GeTiO3 (space group Amm2, #38) | DFT-r2SCAN | mean atomic volume 12.2 Å^3/atom
Pt2SrAs2 (space group P4/nmm, #129), -3% (001) biaxial strain | MACE-MPA-0 (machine-learned potential) | mean atomic volume 20.0 Å^3/atom